Calculated properties

When a neutral vacant Pd site (Va(Pd)) in Y₅Rh₂Pd [Fmmm, orthorhombic] (32-atom cell, from the pure elements) is calculated with DFT (PBEsol) (remark: doubtful: it relaxed to a cell whose proportions differ from the given one's by over 8%), the ΔE_f is 2.54 eV.